LDA run on Li2GaPTe (P4/mmm), (110) surface, 7.6 Å film (remark: doubtful: it includes the strain energy of another functional's geometry) finished: surface formation energy = 0.49 J/m²